DFT results

| compound | case | method | remark | result |
|---|---|---|---|---|
| substitutional fluorine impurity (F_O) in an amorphous oxide of Ga and Zn in the atomic ratio 1:2 | at an O site originally bonded to Ga at 1.77 Å, Zn at 1.90 Å, Zn at 1.96 Å | HISS | a learned potential made the glass; not checked against measurements; one site in one model; the ion has left its site, so it's more like an interstitial near a neutral vacancy | transition level (+/-) below E_c -0.15 eV |
| Ga-substituted ZnTe (F-43m, 3.12% Ga occupancy on the Zn site, 5.6×10²⁰ cm⁻³) | periodic array of neutral dopants, at the undoped r2SCAN+rVV10 lattice | r2SCAN meta-GGA | not checked against measurements | average linear lattice strain if the cell were allowed to relax 0.212 %; linear lattice strain per unit dopant concentration 3.81 Å^3; calculated change in E_g due only to the lattice strain from the dopants -0.033 eV |